DFT results

formula, system, theory, remark, result
amorphous SiO2 with 4.1 OH groups per square nanometer, "reaction O-H* + Si(nPr)Cl3 → O-SiCl3* + C3H8 (first ligand exchange), A = 1.45 nm² per surface cell", ωB97M-V//r2SCAN+rVV10, r2SCAN+rVV10 missed its lab check on barriers; one patch of a glass that a learned potential made, "transition-state energy relative to the adsorbed state 2.28 eV; TS energy vs. separated reactants 1.41 eV; E_b,rev referenced to the adsorbed products 3.17 eV; overall energy barrier including desorption (largest rise from any state to a later one) 2.28 eV"
Si(111) with every top Si atom bearing a single Br, "etch step (*Si)2SiBr2 → the surface without it + SiBr2(g) (SiBr2 leaving; once the site has reacted with 1 HBr), surface area of 1.15 nm² per cell", RPBE//r2SCAN+rVV10, r2SCAN+rVV10 missed its lab check on barriers; includes the strain of a crowded layer; other bonds change too, activation energy 0.43 eV; reverse barrier height referenced to the adsorbed products 1.49 eV; overall barrier including desorption (largest rise from any state to a later one) 0.43 eV